Si5C3Ge2 (P3m1, No. 156) was studied in SCAN, where its density of electronic states g(E) within roughly 0.2 eV on either side of the Fermi level equals 0.203 states/eV per atom.
Within BLYP, CoFe (P4/mmm) is found to have a net magnetic moment μ of 1.97 μ_B/atom. In the lab, CoFe (Pm-3m) shows a saturation moment per atom of 2.42 μB (ordered alloy).
PbTiCl6 (R3) (+3% biaxial strain in the (0001) plane, other dimensions held) was studied in DFT-LDA, where its calculated band-gap energy equals 2.05 eV.
Within DFT-LDA, Mg2GeZnS4 (P4mm, No. 99) is found to have a density of electronic states g(E) within roughly 0.2 eV on either side of the Fermi level of 0.050 states/eV per atom.